Relaxed structures from a DFT study of these cases:
- diethylzinc adsorbed on a full inhibitor layer of butanethiol (bound by BuSH → C4H9S* + ½ H2; 5.9 per nm²) on bare Mo(110)
- the reaction ZnEt2 → ZnEt* + Et* (ZnEt2 = diethylzinc) at a full inhibitor layer of butanethiol (bound by BuSH → C4H9S* + ½ H2; 5.9 per nm²) on bare Mo(110)
- the reaction ZnEt2 → C4H9Zn* + H* (by C-H scission; ZnEt2 = diethylzinc) at a full inhibitor layer of butanethiol (bound by BuSH → C4H9S* + ½ H2; 5.9 per nm²) on bare Mo(110)
- the reaction [C4H9S]* + ZnEt2 → Et* + [C4H9S]ZnEt (ZnEt2 = diethylzinc) at a full inhibitor layer of butanethiol (bound by BuSH → C4H9S* + ½ H2; 5.9 per nm²) on bare Mo(110)
- diethylzinc adsorbed on a full inhibitor layer of butanethiol (bound by BuSH → C4H9S* + ½ H2; 5.9 per nm²), less one molecule per cell, on bare Mo(110)
- the reaction ZnEt2 → C4H9Zn* + H* (by C-H scission; ZnEt2 = diethylzinc) at a full inhibitor layer of butanethiol (bound by BuSH → C4H9S* + ½ H2; 5.9 per nm²), less one molecule per cell, on bare Mo(110)
- the reaction ZnEt2 → ZnEt* + Et* (ZnEt2 = diethylzinc) at a full inhibitor layer of butanethiol (bound by BuSH → C4H9S* + ½ H2; 5.9 per nm²), less one molecule per cell, on bare Mo(110)
- the reaction [C4H9S]* + ZnEt2 → Et* + [C4H9S]ZnEt* (ZnEt2 = diethylzinc) at a full inhibitor layer of butanethiol (bound by BuSH → C4H9S* + ½ H2; 5.9 per nm²), less one molecule per cell, on bare Mo(110)

They can include metastable forms and reference structures, such as a clean host or a free molecule. Learned potentials proposed many of the starting structures, and made any amorphous part.

A slab (C40H91Mo88S9Zn), relaxed in r2SCAN+rVV10 with the first 44 atoms held:
229
Lattice="12.9631 0 0 -6.1003 11.8623 0 0 0 30" pbc="T T F"
Mo 6.482 0 6
Mo 9.15 0.539 6
Mo 11.819 1.078 6
Mo 1.525 1.618 6
Mo 4.194 2.157 6
Mo 6.863 2.696 6
Mo 9.532 3.235 6
Mo -0.762 3.774 6
Mo 1.906 4.314 6
Mo 4.575 4.853 6
Mo 7.244 5.392 6
Mo -3.05 5.931 6
Mo -0.381 6.47 6
Mo 2.288 7.01 6
Mo 4.957 7.549 6
Mo 7.625 8.088 6
Mo -2.669 8.627 6
Mo 0 9.166 6
Mo 2.669 9.706 6
Mo 5.338 10.245 6
Mo -4.957 10.784 6
Mo -2.288 11.323 6
Mo 0 0 8.223
Mo 2.669 0.539 8.223
Mo 5.338 1.078 8.223
Mo 8.007 1.618 8.223
Mo 10.676 2.157 8.223
Mo 0.381 2.696 8.223
Mo 3.05 3.235 8.223
Mo 5.719 3.774 8.223
Mo 8.388 4.314 8.223
Mo -1.906 4.853 8.223
Mo 0.763 5.392 8.223
Mo 3.431 5.931 8.223
Mo 6.1 6.47 8.223
Mo 8.769 7.01 8.223
Mo -1.525 7.549 8.223
Mo 1.144 8.088 8.223
Mo 3.813 8.627 8.223
Mo 6.482 9.166 8.223
Mo -3.813 9.706 8.223
Mo -1.144 10.245 8.223
Mo 1.525 10.784 8.223
Mo 4.194 11.323 8.223
Mo 9.116 0.537 10.422
Mo 4.205 2.165 10.433
Mo 6.865 2.737 10.44
Mo -0.765 3.761 10.441
Mo 1.874 4.314 10.428
Mo -0.433 6.487 10.434
Mo 2.316 7.002 10.444
Mo 7.617 8.086 10.406
Mo 0.015 9.161 10.431
Mo 2.667 9.712 10.436
Mo 5.309 10.249 10.433
Mo -2.282 11.345 10.382
Mo 0.412 11.838 10.43
Mo 11.849 1.085 10.501
Mo 1.532 1.616 10.505
Mo 9.548 3.248 10.46
Mo 4.571 4.858 10.461
Mo 7.24 5.392 10.497
Mo -3.037 5.945 10.462
Mo 4.96 7.53 10.497
Mo -2.677 8.641 10.478
Mo -4.933 10.796 10.49
Mo 5.421 1.054 12.492
Mo 3.189 3.267 12.534
Mo 0.791 5.408 12.512
Mo 8.072 1.559 12.609
Mo 10.621 2.126 12.551
Mo 1.184 8.065 12.553
Mo 3.834 8.565 12.639
Mo 6.537 9.205 12.616
Mo -3.828 9.721 12.589
Mo -1.15 10.272 12.58
Mo 4.188 11.245 12.609
Mo -0.006 0.053 12.705
Mo 5.815 3.719 12.729
Mo 8.344 4.327 12.657
Mo -1.896 4.839 12.724
Mo 6.101 6.487 12.652
Mo 8.753 7.032 12.659
Mo -1.464 7.603 12.711
Mo 2.691 0.552 12.782
Mo 3.393 5.879 12.767
Mo 1.495 10.737 12.75
Mo 0.434 2.742 12.917
H -2.72 10.801 13.741
C 1.161 0.954 14.226
S 4.139 1.894 14.332
H 1.429 2.05 14.401
S -2.709 6.379 14.384
S -0.042 9.156 14.386
S 5.593 10.525 14.402
S -1.435 3.16 14.503
S 1.758 4.514 14.498
S 8.563 0.23 14.581
S 4.399 7.198 14.561
S 7.194 3.685 14.758
Zn 7.845 8.357 14.808
C 0.947 0.481 15.635
H -5.033 11.261 15.678
H 10.64 1.366 15.827
H 6.593 0.512 15.938
H -0.141 4.693 15.928
H 5.457 4.868 15.918
H -0.058 0.731 15.966
C 10.724 2.438 16.02
H 9.714 2.859 15.991
H 0.853 6.147 16.038
H 2.55 6.72 16.015
C 7.654 0.662 16.142
C 3.845 2.21 16.127
H 2.823 2.583 16.141
C 6.516 4.733 16.145
C 0.876 5.056 16.068
H 6.975 5.723 16.144
C 3.411 7.365 16.135
H 3.062 8.398 16.117
H -1.59 9.579 16.129
C -0.499 9.598 16.146
H 3.92 10.445 16.071
H 7.809 1.738 16.223
H -1.267 6.441 16.233
C -2.333 6.644 16.155
H 5.12 9.157 16.246
C 4.984 10.23 16.154
H -0.197 10.64 16.232
H -2.504 7.709 16.308
H 1.642 0.924 16.353
H 4.499 3.043 16.384
H 3.566 0.136 16.67
C 7.801 8.484 16.809
H 10.032 4.767 17.014
H 8.77 5.96 16.957
C 4.016 1.045 17.084
C 9.833 5.829 17.147
H 6.786 8.789 17.053
H 5.077 0.831 17.225
H 7.867 7.47 17.207
H -0.221 7.729 17.194
H 1.169 8.786 17.244
H 6.711 10.904 17.249
H 11.467 0.148 17.309
C 11.441 2.758 17.319
H 6.439 2.914 17.27
H 1.45 3.413 17.307
H -1.271 3.817 17.34
C 1.519 4.505 17.321
H 2.589 4.742 17.328
C 0.076 8.774 17.282
C 5.629 10.952 17.321
H 9.256 0.042 17.403
H -0.569 2.219 17.373
C 6.735 3.954 17.439
H 4.349 5.964 17.432
C 4.186 7.039 17.392
H 5.187 7.483 17.362
H -3.153 9.157 17.37
H -4.325 10.437 17.356
H 1.845 10.748 17.353
C 2.066 11.82 17.382
C -4.198 9.378 17.587
H 7.809 3.921 17.659
H 2.299 1.527 18.285
C 3.377 1.39 18.432
H 9.625 2.946 18.445
H 4.905 4.437 18.445
H 10.351 1.366 18.548
C 10.587 2.432 18.542
H 3.228 8.566 18.549
H 6.515 0.531 18.64
H -0.158 4.686 18.646
C 0.88 5.013 18.608
H 0.845 6.104 18.593
C -2.784 6.28 18.568
H -2.745 7.373 18.589
C 3.448 7.499 18.645
C -0.412 9.331 18.62
H 5.491 9.283 18.647
H -1.505 9.364 18.613
C 7.607 0.583 18.659
H 7.847 1.648 18.658
C 5.979 4.469 18.658
H 2.478 7.002 18.683
H -4.318 9.272 18.675
C 5.242 10.345 18.665
H -0.09 10.372 18.704
H 3.756 2.362 18.768
H 6.221 5.521 18.831
H -1.773 5.943 18.812
H 4.161 10.408 18.816
H -2.882 11.234 19.208
H 8.205 6.226 19.447
C 3.6 0.346 19.518
H 9.108 4.723 19.639
C 9.199 5.81 19.63
H 7.052 10.954 19.688
H 4.661 0.228 19.75
H 5.899 2.622 19.792
H 2.655 4.811 19.837
H -0.35 7.536 19.84
C 0.053 8.551 19.842
C 5.969 11.007 19.827
H 11.8 0.198 19.919
H -0.719 2.39 19.947
C 11.239 2.812 19.865
H 1.565 3.431 19.92
C 6.237 3.653 19.918
C 1.602 4.521 19.853
C 4.193 7.246 19.95
H 5.188 7.698 19.94
H 1.142 8.474 19.881
C 2.024 11.814 19.944
H -1.635 3.894 19.973
H 1.854 10.734 19.958
H 9.198 0.116 20.064
H 4.327 6.179 20.133
H 7.3 3.621 20.169
H 3.089 0.629 20.441
H 9.514 6.125 20.627
H 10.653 2.446 20.711
H 7.626 0.378 20.818
H 5.707 4.074 20.776
H 1.157 4.928 20.764
H 3.647 7.661 20.8
H -0.28 9.037 20.762
H 5.727 10.521 20.775

A slab (C34H77Mo88S8), relaxed in r2SCAN+rVV10 with the first 44 atoms held:
207
Lattice="12.9631 0 0 -6.1003 11.8623 0 0 0 30" pbc="T T F"
Mo 6.482 0 6
Mo 9.15 0.539 6
Mo 11.819 1.078 6
Mo 1.525 1.618 6
Mo 4.194 2.157 6
Mo 6.863 2.696 6
Mo 9.532 3.235 6
Mo -0.762 3.774 6
Mo 1.906 4.314 6
Mo 4.575 4.853 6
Mo 7.244 5.392 6
Mo -3.05 5.931 6
Mo -0.381 6.47 6
Mo 2.288 7.01 6
Mo 4.957 7.549 6
Mo 7.625 8.088 6
Mo -2.669 8.627 6
Mo 0 9.166 6
Mo 2.669 9.706 6
Mo 5.338 10.245 6
Mo -4.957 10.784 6
Mo -2.288 11.323 6
Mo 0 0 8.223
Mo 2.669 0.539 8.223
Mo 5.338 1.078 8.223
Mo 8.007 1.618 8.223
Mo 10.676 2.157 8.223
Mo 0.381 2.696 8.223
Mo 3.05 3.235 8.223
Mo 5.719 3.774 8.223
Mo 8.388 4.314 8.223
Mo -1.906 4.853 8.223
Mo 0.763 5.392 8.223
Mo 3.431 5.931 8.223
Mo 6.1 6.47 8.223
Mo 8.769 7.01 8.223
Mo -1.525 7.549 8.223
Mo 1.144 8.088 8.223
Mo 3.813 8.627 8.223
Mo 6.482 9.166 8.223
Mo -3.813 9.706 8.223
Mo -1.144 10.245 8.223
Mo 1.525 10.784 8.223
Mo 4.194 11.323 8.223
Mo 9.143 0.545 10.43
Mo 4.211 2.148 10.441
Mo 6.849 2.72 10.426
Mo 1.901 4.326 10.448
Mo 7.24 5.366 10.428
Mo 9.902 5.939 10.436
Mo -0.415 6.482 10.422
Mo 2.292 6.989 10.423
Mo 4.954 7.529 10.43
Mo 7.627 8.086 10.438
Mo 2.649 9.734 10.424
Mo 0.401 11.841 10.446
Mo 11.825 1.08 10.473
Mo 1.554 1.643 10.465
Mo 9.557 3.242 10.462
Mo -0.759 3.773 10.478
Mo 4.537 4.836 10.491
Mo -2.67 8.649 10.469
Mo -0.005 9.183 10.492
Mo 5.343 10.243 10.468
Mo -4.965 10.767 10.463
Mo -2.297 11.314 10.466
Mo 8.729 6.946 12.531
Mo 3.763 8.591 12.493
Mo 0.116 0.063 12.604
Mo 5.351 1.07 12.558
Mo 8.016 1.639 12.561
Mo 10.661 2.129 12.631
Mo 8.397 4.34 12.646
Mo 0.773 5.462 12.558
Mo 6.129 6.451 12.552
Mo -1.612 7.481 12.623
Mo 1.107 8.081 12.583
Mo 2.636 0.47 12.661
Mo 0.357 2.681 12.677
Mo 5.781 3.772 12.67
Mo -1.918 4.88 12.69
Mo 6.422 9.131 12.701
Mo -3.768 9.661 12.704
Mo -1.123 10.249 12.723
Mo 1.618 10.85 12.73
Mo 4.256 11.283 12.686
Mo 3.085 3.24 12.757
Mo 3.459 5.985 12.786
S 3.905 1.627 14.366
S 2.09 4.718 14.383
S 4.804 7.535 14.35
S 0.607 9.493 14.411
S 5.981 10.792 14.411
S 8.827 0.454 14.481
S -1.247 3.36 14.485
C -2.412 8.982 14.454
H -4.662 9.268 14.539
H -1.925 7.973 14.642
S 7.173 3.748 14.71
H -1.746 9.679 14.975
C -3.755 9.003 15.17
H 7.057 6.078 15.356
H -4.024 8.01 15.545
C 7.095 5.14 15.917
H 4.227 9.211 15.907
H 9.855 3.013 15.956
H -3.767 9.73 15.987
H 1.343 0.079 16.119
H 11.056 1.716 16.077
C 10.92 2.798 16.067
C 4.321 8.132 16.052
H 7.126 0.187 16.157
C 8.121 0.628 16.214
C 4.192 1.674 16.18
C 1.914 4.428 16.198
H 0.49 7.235 16.161
H 3.32 7.721 16.195
C 0.918 9.342 16.23
C 6.336 10.886 16.221
H -1.135 11.537 16.177
H 8.002 1.708 16.335
H 5.122 2.241 16.295
H 1.677 3.364 16.289
H 9.197 5.257 16.302
H 2.002 9.34 16.327
H -0.018 1.095 16.516
H 4.031 4.402 16.533
H 1.029 4.997 16.49
H 6.151 5.021 16.456
H 6.739 9.903 16.472
H 3.372 2.236 16.624
C 0.411 0.105 16.696
H 0.528 10.234 16.721
H 5.362 10.986 16.701
C 4.298 0.293 16.789
C 0.313 8.087 16.83
H -2.78 11.663 16.761
C 8.271 5.114 16.874
H 3.252 5.91 16.947
H 6.29 8.039 16.878
H -0.776 8.197 16.901
C 3.134 4.827 16.996
H 3.094 10.836 17.089
H -0.346 3.378 17.243
C 5.268 7.795 17.18
C 8.991 0.028 17.302
H 9.958 0.536 17.302
C -1.436 3.463 17.288
H 8.341 4.124 17.344
H -1.663 4.534 17.268
H 5.264 6.72 17.367
H 8.16 7.168 17.498
C 8.152 6.176 17.961
H 1.933 7.454 18.092
C 4.813 0.37 18.223
H 5.856 0.693 18.197
C 0.907 7.817 18.214
H 4.806 9.616 18.212
C -5.435 11.754 18.189
H 2.332 1.242 18.348
H -4.856 10.831 18.322
H 7.179 6.077 18.45
H -0.948 10.096 18.425
H 2.92 3.302 18.496
C 3.033 4.388 18.455
H -0.059 5.893 18.47
H -2.728 6.174 18.536
C 4.91 8.556 18.455
H 11.318 1.778 18.59
C 11.048 2.84 18.597
H 9.954 2.873 18.644
C 8.374 0.152 18.694
H 1.348 11.434 18.73
H 6.57 11.578 18.694
C 1.38 1.059 18.841
H 4.281 1.154 18.77
H 0.787 1.971 18.752
H 5.168 4.418 18.84
H 3.921 8.235 18.803
H 0.988 8.76 18.769
H 8.091 1.197 18.867
H 2.12 4.803 18.897
C 9.251 6.095 19.004
C 0.096 6.821 19.026
C -1.426 10.913 18.97
H -2.48 10.649 19.092
H 6.921 8.719 19.244
C 4.243 4.801 19.283
H 4.327 5.888 19.339
H -0.889 7.229 19.265
H 9.213 5.142 19.536
C 5.928 8.407 19.578
H 9.167 6.895 19.744
H 3.389 10.468 19.73
H 10.256 0.193 19.786
C -1.322 3.5 19.836
H -0.229 3.484 19.809
C 3.193 11.538 19.813
H 1.577 0.886 19.901
H -1.626 4.544 19.915
H 6.007 7.374 19.922
H 0.589 6.566 19.967
H -0.976 10.96 19.965
H 4.178 4.419 20.303
H 5.655 9.024 20.437
H 11.325 2.988 20.748
H 2.747 11.719 20.792

A molecule (C6H14SZn), relaxed in r2SCAN+rVV10:
22
C6H14SZn
C 1.301 -0.912 1.688
C 1.56 -0.322 0.309
C 1.195 1.154 0.231
C 1.563 1.848 -1.073
S 0.763 1.209 -2.604
H 1.545 -1.975 1.72
H 1.901 -0.409 2.449
H 0.251 -0.804 1.97
H 1.002 -0.886 -0.447
H 2.616 -0.441 0.041
H 0.12 1.282 0.427
H 1.706 1.686 1.043
H 2.637 1.754 -1.25
H 1.331 2.911 -1.007
Zn -1.022 0.326 -1.807
C -2.426 -1.079 0.308
C -2.599 -0.528 -1.111
H -2.179 -0.29 1.023
H -3.34 -1.56 0.667
H -1.627 -1.821 0.363
H -2.875 -1.334 -1.798
H -3.423 0.191 -1.142

A slab (C36H82Mo88S8Zn), relaxed in r2SCAN+rVV10 with the first 44 atoms held:
215
Lattice="12.9631 0 0 -6.1003 11.8623 0 0 0 30" pbc="T T F"
Mo 6.482 0 6
Mo 9.15 0.539 6
Mo 11.819 1.078 6
Mo 1.525 1.618 6
Mo 4.194 2.157 6
Mo 6.863 2.696 6
Mo 9.532 3.235 6
Mo -0.762 3.774 6
Mo 1.906 4.314 6
Mo 4.575 4.853 6
Mo 7.244 5.392 6
Mo -3.05 5.931 6
Mo -0.381 6.47 6
Mo 2.288 7.01 6
Mo 4.957 7.549 6
Mo 7.625 8.088 6
Mo -2.669 8.627 6
Mo 0 9.166 6
Mo 2.669 9.706 6
Mo 5.338 10.245 6
Mo -4.957 10.784 6
Mo -2.288 11.323 6
Mo 0 0 8.223
Mo 2.669 0.539 8.223
Mo 5.338 1.078 8.223
Mo 8.007 1.618 8.223
Mo 10.676 2.157 8.223
Mo 0.381 2.696 8.223
Mo 3.05 3.235 8.223
Mo 5.719 3.774 8.223
Mo 8.388 4.314 8.223
Mo -1.906 4.853 8.223
Mo 0.763 5.392 8.223
Mo 3.431 5.931 8.223
Mo 6.1 6.47 8.223
Mo 8.769 7.01 8.223
Mo -1.525 7.549 8.223
Mo 1.144 8.088 8.223
Mo 3.813 8.627 8.223
Mo 6.482 9.166 8.223
Mo -3.813 9.706 8.223
Mo -1.144 10.245 8.223
Mo 1.525 10.784 8.223
Mo 4.194 11.323 8.223
Mo 9.146 0.541 10.447
Mo 11.792 1.097 10.425
Mo 1.535 1.595 10.446
Mo 6.835 2.724 10.442
Mo 1.883 4.337 10.435
Mo 7.253 5.378 10.44
Mo -3.057 5.947 10.443
Mo 2.66 9.724 10.441
Mo 5.363 10.222 10.426
Mo -2.306 11.338 10.425
Mo 0.393 11.845 10.437
Mo 4.183 2.161 10.46
Mo 9.541 3.23 10.462
Mo -0.773 3.773 10.463
Mo 4.552 4.857 10.465
Mo -0.38 6.47 10.479
Mo 2.298 7.002 10.457
Mo 4.965 7.545 10.461
Mo 7.608 8.089 10.451
Mo -2.657 8.614 10.458
Mo 0.014 9.165 10.463
Mo -4.948 10.781 10.459
Mo 7.986 1.608 12.544
Mo 5.325 1.049 12.57
Mo 0.37 2.654 12.572
Mo 3.075 3.25 12.598
Mo -1.931 4.794 12.599
Mo 6.135 6.486 12.591
Mo 8.783 6.975 12.644
Mo 1.137 8.063 12.621
Mo 3.846 8.651 12.572
Mo -3.791 9.697 12.569
Mo -1.132 10.242 12.574
Mo 4.235 11.273 12.577
Mo 6.849 11.86 12.578
Mo 10.653 2.114 12.69
Mo 5.763 3.754 12.712
Mo 8.399 4.326 12.65
Mo 0.817 5.417 12.662
Mo 3.401 5.893 12.68
Mo -1.534 7.554 12.706
Mo 6.515 9.171 12.689
Mo 1.539 10.798 12.743
Mo 2.649 0.518 12.786
S 9.152 0.522 14.333
S 3.995 1.965 14.386
S -0.396 4.077 14.354
S 4.651 7.261 14.355
S 0.201 9.497 14.414
S -4.868 10.992 14.416
S 7.239 3.673 14.705
S -2.84 6.736 14.657
H 7.383 5.941 15.6
H -2.683 8.963 15.629
H 0.868 0.83 16.028
C 7.223 4.955 16.046
C -2.928 7.979 16.037
H 0.363 11.287 15.951
H 4.062 3.58 16.102
C 0.199 10.22 16.122
C 9.195 0.65 16.176
H 11.295 1.08 16.237
C 3.944 2.495 16.172
C -0.24 4.217 16.188
H 1.868 4.632 16.16
C 4.413 7.213 16.186
C -5.131 11.61 16.162
H 0.862 6.056 16.324
H 3.356 7.44 16.347
H 10.264 2.495 16.401
H -3.972 7.993 16.371
H 8.241 1.105 16.457
H 5.986 1.983 16.534
H 2.932 2.278 16.525
H -0.194 3.186 16.544
H -1.178 4.665 16.527
H 6.224 4.921 16.491
H 4.602 6.182 16.494
H 6.351 8.085 16.48
H -0.819 10.087 16.496
H 6.864 11.202 16.469
H 3.129 11.482 16.535
H 9.269 4.708 16.606
C 0.964 5.013 16.649
H 2.216 9.666 16.586
C 10.371 1.446 16.699
H 5.019 9.217 16.653
H -3.057 11.497 16.695
H -0.957 7.576 16.766
C 5.336 8.192 16.887
C 5.021 1.887 17.047
C 8.282 4.596 17.072
C -1.986 7.54 17.144
C 1.227 9.633 17.06
C -4.031 11.254 17.138
H 4.84 0.817 17.189
H 1.015 8.574 17.242
H 8.181 3.535 17.334
H -4.033 10.176 17.315
H -2.183 6.487 17.377
H 8.313 6.489 18.104
C 10.452 1.317 18.22
H 5.276 3.662 18.223
C 1.096 4.926 18.169
H -1.916 9.414 18.2
H 1.368 11.471 18.16
H 1.948 1.214 18.275
H 3.218 5.357 18.334
C 8.211 5.425 18.35
H -0.413 1.803 18.432
C 5.086 2.596 18.398
C 5.371 7.973 18.397
C -2.102 8.359 18.423
C 1.24 10.406 18.377
C 1.896 0.134 18.463
H 10.562 0.256 18.475
H 1.2 3.873 18.458
H 2.185 6.78 18.465
H 0.163 5.274 18.629
H 5.731 6.959 18.596
H 9.497 1.631 18.659
H -1.49 3.178 18.654
C 2.266 5.721 18.727
H 7.285 8.938 18.727
H 7.144 2.088 18.84
C 11.588 2.111 18.845
H 7.22 5.307 18.803
H 4.354 8.022 18.8
H -3.134 8.308 18.791
H 4.108 2.543 18.894
H 10.274 5.083 18.919
H 3.316 10.072 18.881
H 0.259 10.312 18.857
H -5.212 11.807 18.85
H 5.897 10.003 18.955
C 6.26 8.983 19.109
H -2.16 11.723 19.142
H -0.114 7.901 19.16
C 6.161 2.038 19.318
C 2.328 9.951 19.333
C 9.276 5.015 19.358
C -1.148 7.894 19.516
C -3.179 11.611 19.521
H 5.969 0.991 19.565
H 2.211 8.897 19.596
H 9.13 3.979 19.675
H 2.307 5.647 19.818
H -1.378 6.875 19.835
H -3.305 10.571 19.829
H 11.628 1.967 19.927
H 5.219 5.125 20.08
H 6.297 8.803 20.187
H 6.214 2.6 20.252
H 9.26 5.643 20.25
H 2.312 10.526 20.261
H 2.828 0.375 20.411
H -1.198 8.538 20.397
C 5.186 5.161 21.174
H 1.173 7.676 21.292
H 7.22 4.373 21.438
H 7.13 6.126 21.43
H 4.69 4.232 21.481
Zn 4.083 6.649 21.713
C 6.604 5.223 21.751
H 3.303 9.022 21.819
C 1.511 7.899 22.306
C 3.026 8.12 22.375
H 0.951 8.778 22.642
H 6.598 5.228 22.844
H 1.197 7.061 22.934
H 3.328 8.31 23.411

A slab (C36H82Mo88S8Zn), relaxed in r2SCAN+rVV10 with the first 44 atoms held:
215
Lattice="12.9631 0 0 -6.1003 11.8623 0 0 0 30" pbc="T T F"
Mo 6.482 0 6
Mo 9.15 0.539 6
Mo 11.819 1.078 6
Mo 1.525 1.618 6
Mo 4.194 2.157 6
Mo 6.863 2.696 6
Mo 9.532 3.235 6
Mo -0.762 3.774 6
Mo 1.906 4.314 6
Mo 4.575 4.853 6
Mo 7.244 5.392 6
Mo -3.05 5.931 6
Mo -0.381 6.47 6
Mo 2.288 7.01 6
Mo 4.957 7.549 6
Mo 7.625 8.088 6
Mo -2.669 8.627 6
Mo 0 9.166 6
Mo 2.669 9.706 6
Mo 5.338 10.245 6
Mo -4.957 10.784 6
Mo -2.288 11.323 6
Mo 0 0 8.223
Mo 2.669 0.539 8.223
Mo 5.338 1.078 8.223
Mo 8.007 1.618 8.223
Mo 10.676 2.157 8.223
Mo 0.381 2.696 8.223
Mo 3.05 3.235 8.223
Mo 5.719 3.774 8.223
Mo 8.388 4.314 8.223
Mo -1.906 4.853 8.223
Mo 0.763 5.392 8.223
Mo 3.431 5.931 8.223
Mo 6.1 6.47 8.223
Mo 8.769 7.01 8.223
Mo -1.525 7.549 8.223
Mo 1.144 8.088 8.223
Mo 3.813 8.627 8.223
Mo 6.482 9.166 8.223
Mo -3.813 9.706 8.223
Mo -1.144 10.245 8.223
Mo 1.525 10.784 8.223
Mo 4.194 11.323 8.223
Mo 11.789 1.094 10.414
Mo 1.534 1.595 10.449
Mo 6.84 2.705 10.444
Mo 1.89 4.331 10.439
Mo 4.563 4.865 10.448
Mo 7.259 5.385 10.423
Mo -3.054 5.938 10.449
Mo 2.303 6.994 10.431
Mo 7.619 8.092 10.445
Mo -2.648 8.612 10.436
Mo 0.011 9.171 10.448
Mo 5.359 10.224 10.432
Mo -4.958 10.786 10.446
Mo -2.302 11.336 10.436
Mo 9.136 0.524 10.456
Mo 4.18 2.156 10.458
Mo 9.529 3.232 10.507
Mo -0.76 3.763 10.454
Mo -0.402 6.454 10.508
Mo 4.966 7.556 10.463
Mo 2.667 9.713 10.464
Mo 0.411 11.859 10.469
Mo 12.903 0.039 12.588
Mo 5.283 1.061 12.589
Mo 10.664 2.148 12.607
Mo 0.34 2.683 12.569
Mo 3.103 3.249 12.612
Mo 5.725 3.8 12.609
Mo 8.383 4.317 12.625
Mo 6.143 6.503 12.593
Mo 8.734 7.001 12.606
Mo 1.146 8.059 12.61
Mo 3.845 8.638 12.592
Mo -3.794 9.698 12.552
Mo -1.177 10.257 12.589
Mo 4.212 11.304 12.587
Mo 0.869 5.453 12.654
Mo 3.425 5.905 12.655
Mo -1.51 7.574 12.666
Mo 6.509 9.209 12.677
Mo 2.597 0.5 12.754
Mo 7.962 1.641 12.761
Mo -1.938 4.831 12.792
Mo 1.481 10.751 12.762
S -4.95 10.822 14.338
S 8.951 0.156 14.378
S 3.856 1.805 14.385
S -0.204 4.13 14.379
S 4.677 7.142 14.397
S 0.155 9.33 14.396
S 7.191 3.277 14.509
S -2.787 6.405 14.47
H 2.608 9.019 15.832
H 7.758 5.12 15.929
H -0.928 6.709 15.949
H 9 3.864 15.977
C 7.924 4.044 16.034
H 4.826 5.412 16.029
C -1.979 7.007 16.029
H -2.034 8.097 15.975
H 2.039 4.047 16.133
C 4.59 6.477 16.128
C 9.041 0.216 16.212
C 3.904 1.883 16.229
C -0.097 3.872 16.205
C 0.563 9.488 16.215
C -4.793 11.094 16.173
H 11.121 0.716 16.288
H -0.205 2.792 16.333
H 1.647 7.652 16.315
H -3.938 9.147 16.344
H -3.927 11.75 16.27
H 5.777 0.885 16.407
H 10.056 2.106 16.391
H 4.308 2.876 16.446
H 0.672 10.558 16.393
H 3.557 6.581 16.467
C 1.823 8.713 16.534
H 3.072 11.04 16.52
H -5.691 11.642 16.469
H -1.697 11.672 16.525
H 8.07 0.575 16.56
H 2.87 1.847 16.584
H 6.582 7.09 16.604
C 10.18 1.07 16.727
H -0.962 4.365 16.655
H 1.23 5.469 16.749
C 4.769 0.797 16.832
C 1.214 4.373 16.777
H -0.309 9.128 16.765
C -4.597 9.797 16.93
C 5.573 7.206 17.02
H 5.356 8.282 16.99
H 7.408 9.275 17.007
H -2.734 5.383 17.22
H 7.362 2.389 17.289
C 7.306 3.483 17.3
H 6.238 3.731 17.322
C -2.636 6.472 17.284
H 9.305 6.863 17.357
H 3.327 8.483 18.041
C 2.31 8.88 17.976
H 1.409 2.778 18.204
C 1.424 3.875 18.205
H 3.584 4.071 18.215
H 2.389 9.946 18.219
H -2.976 10.389 18.213
C 10.237 1.002 18.251
C -4.002 10.017 18.322
C 4.814 0.906 18.354
H -0.811 6.461 18.397
H -0.633 1.504 18.484
H 9.038 3.704 18.545
H 7.988 5.099 18.547
H 5.697 5.629 18.479
C 5.545 6.713 18.461
C -1.831 6.839 18.525
H 5.122 1.92 18.631
H 11.252 2.892 18.592
C 7.985 4.005 18.561
H -1.742 7.93 18.584
H 4.258 11.819 18.554
H 6.78 0.032 18.651
H 9.272 1.324 18.661
H 1.335 0.139 18.775
H 3.801 0.781 18.754
H 0.577 4.183 18.831
C 2.725 4.364 18.824
H 1.317 7.133 18.789
H -3.925 9.052 18.832
H -0.642 10.735 18.756
C 11.357 1.835 18.854
H 2.739 5.453 18.901
H 4.544 6.874 18.881
H 7.586 7.276 18.9
C 1.437 8.195 19.017
C -0.348 11.759 19.002
H 0.441 8.637 19.067
H 7.109 10.699 19.238
C -4.801 10.989 19.183
C 6.59 7.395 19.331
H 6.402 8.469 19.411
H 4.473 9.983 19.734
C 7.331 3.509 19.844
H 2.869 3.959 19.828
H -2.467 5.206 19.804
C -2.411 6.298 19.824
H 11.372 1.758 19.943
H 7.339 2.417 19.894
H 6.287 3.833 19.906
H -3.422 6.674 19.997
H 1.875 8.271 20.017
H -0.342 11.854 20.09
H -4.411 11.032 20.202
H 6.617 6.973 20.34
H 7.848 3.888 20.728
H -1.798 6.585 20.68
H 2.21 10.512 20.737
C 4.328 9.968 20.821
H 9.384 0.033 20.891
H 4.267 5.637 21.032
H 5.252 10.379 21.244
C 3.138 10.855 21.202
Zn 4.22 8.11 21.35
C 4.165 6.264 21.925
H 3.171 6.041 22.328
H 2.969 10.865 22.281
H 6.25 6.064 22.566
C 5.242 5.885 22.949
H 5.191 4.827 23.224
H 5.147 6.461 23.873
